Simulation summary

amorphous In-Zn oxide (In:Zn = 1:5), Zn atom (neighbours O at 1.97, 1.98 and 2.01 Å; H at 1.58 Å; nearest metal Zn at 2.72 Å; 1.58 Å from the defect) at interstitial H (charge -1; as H on metal; nearest metals Zn at 1.6 Å, Zn at 1.8 Å, Zn at 2.2 Å, Zn at 3.3 Å and Zn at 3.3 Å) by r2SCAN meta-GGA (remark: such values missed their lab check; a learned potential made the glass; usually not the lowest form at this charge; includes a lasting rearrangement of the glass) => quadrupole coupling C_Q of ⁶⁷Zn -19.2 MHz, field-gradient asymmetry η 0.34
amorphous phase of In-Ga-Zn-O with 2:1:3 cation stoichiometry, Zn atom (bonded to 4 O; 3.07 Å from the defect) at interstitial H (charge +1; as a hydroxyl; nearest metals Zn at 2.3 Å, Ga at 2.5 Å, Ga at 2.6 Å, In at 2.6 Å and In at 2.9 Å) by r2SCAN meta-GGA (remark: such values missed their lab check; a learned potential made the glass) => quadrupole coupling C_Q of ⁶⁷Zn 14.5 MHz, field-gradient asymmetry η 0.00